Simulation summary

We ran HSE12 on a neutral vacant O site (Va_O) (site 2 of 3) in a sheet of arsenic trioxide (As₂O₃) (periodic cell with 20 atoms) and found that its ionisation energy is 6.02 eV.